DFT results

QSGW with the vertex predicts that AgIn2SbTe2 (I-4m2) has a QP energy gap at the vertex-corrected QSGW level of 0.62 eV and an Eg^dir (QSGW + vertex) of 0.62 eV.
QSGW with the vertex predicts that orthorhombic Na-Au-Bi compound Na₂AuBi (Cmcm, no. 63) has a QP energy gap at the vertex-corrected QSGW level of 0.94 eV and an Eg^dir (QSGW + vertex) of 0.96 eV.
QSGW with the vertex predicts that HgAs2O6 (P-31m) has a QP energy gap at the vertex-corrected QSGW level of 3.87 eV and an Eg^dir (QSGW + vertex) of 4.59 eV.
QSGW with the vertex gives rhombohedral ordered ZnTe₀.₂₅Se₀.₇₅ (R3m, no. 160) a QP energy gap at the vertex-corrected QSGW level of 2.03 eV and an Eg^dir (QSGW + vertex) of 2.03 eV.